c-boron nitride, S_{N}-Si_{B} complex, net charge 0 e | r2SCAN | Bader charge of B (one atom 2.9 Å from the defect's centre): 1.05 e | Bader charge of B (mean over 2 atoms 3.1 Å from the defect's centre): 2.19 e | Bader charge of N (mean over 2 atoms 3.5 Å from the defect's centre): -2.23 e | Bader charge of N (one atom 4.1 Å from the defect's centre): -2.16 e | Bader charge of B (one atom 4.9 Å from the defect's centre): 2.20 e
GaAs (gallium arsenide), B_{Ga}-Cu_{Ga} complex, charge -2, atom: B with 4 As at 2.14 to 2.18 Å, part of the defect | r2SCAN | Bader charge of B (ground state): 0.23 e
hydroxylated hexagonal La2O3(0001) surface at a coverage of 10.0 OH nm⁻², B atom (in B2H6; bonded to 3 H, and to O of the surface) of reacted B2H6 (rearranged), coverage = 0.83/nm2 | r2SCAN on r2SCAN+rVV10 geometries (remark: one of several forms of this termination; the surface is metastable, as it has a lower form; other products may be lower; a little less sure, as it converged slowly) | Bader charge of B (with the core hole, counting its charge): 0.68 e | adsorbate's gain of Bader electrons with the core hole (which overstates the charge transfer): 0.51
unterminated 4H-SiC(11-20) surface, B atom (in BCl2; bonded to 2 Cl, and to C of the surface) of reacted BCl3 (split into BCl2 (on C and Si) and Cl (on Si)), coverage = 0.93/nm2 | r2SCAN on r2SCAN+rVV10 geometries (remark: other products may be lower; less sure, as electrons probably drifted into a level that the hole pulls down) | Bader charge of B (with the core hole, counting its charge): 0.32 e | adsorbate's gain of Bader electrons with the core hole (which overstates the charge transfer): 1.54
bare, unpassivated (100) MgO, B atom (in B2H6; bonded to 3 H, and to O and 2 Mg of the surface) of reacted B2H6 (rearranged), coverage = 0.71/nm2 | r2SCAN on r2SCAN+rVV10 geometries (remark: other products may be lower) | Bader charge of B (ground state): 1.96 e | Bader charge of B (with the core hole, counting its charge): 0.51 e | adsorbate's gain of Bader electrons with the core hole (which overstates the charge transfer): 0.49
Co (cobalt) in P6_3/mmc, brittle cleavage on a (0001) plane containing an interstitial boron layer, B at the cleaved surface after relaxation, B areal density 4.78 nm⁻², i.e. 1 per 4 in-plane primitive cells, uncharged cell, interlayer spacing 1.98 Å at the cut | PBEsol | Bader charge of B: -0.11 e | shortest B-Co distance: 1.832 Å | height of B above the outermost host atom: -1.53 Å | magnetic moment of B: 0.11 μB